First-principles data

## MgCl⁻ + F dissociation channel of electron attachment to an isolated MgFCl molecule
CCSD(T)//ωB97X-D3(BJ) results
remark: not checked against measurements
thermochemical threshold energy at 0 K: 4.46 eV